First-principles data

Formula, Space group, Theory, Energy offset between the first and second valence bands [eV]
AlSBr, "C2/m, #12", r2SCAN+rVV10, 0.07
Rb3P2Cl9, "P-3m1, #164", r2SCAN+rVV10, 1.70